Simulation summary

Formula, Space group, Method, "Highest vibration at Γ, with the longitudinal shift [cm⁻¹]"
CoMn2O4, #141, "r2SCAN+U, with HSE06's ε∞", 721